Computed values

Co$_2$(CO)$_8$(g) + SiH$_2$I$_2$(g) → Co$_2$Si(s) + 8 CO(g) + 2 HI(g) / optB88-vdW//rev-vdW-DF2 (remark: this method missed its lab check, putting depositions too far uphill) / electronic energy of reaction: 6.32 eV / reaction free energy at 200 °C with each gas at 1 bar: 0.41 eV / reaction free energy at 300 °C with each gas at 1 bar: -0.71 eV / reaction free energy at 400 °C with each gas at 1 bar: -1.81 eV